DFT results

Within r2SCAN+rVV10, the band of the O-H stretch of hydrogen-bonded OH bonded to Si (3 modes per cell) at the reacting site after the step O-H* + HfCl4 → O-HfCl3* + HCl on α-quartz SiO2(0001), geminal silanol density 9.7 nm⁻² (lateral cell size 1.4 nm²) (remark: the product may have lower forms) is found to have a d_avg of the bonds involved in the stretching mode of 0.983 Å, a longitudinal interatomic force constant (Cartesian IFC) of the bond of 39.5 eV/Å² and a H···O hydrogen bond distance of 1.74 Å.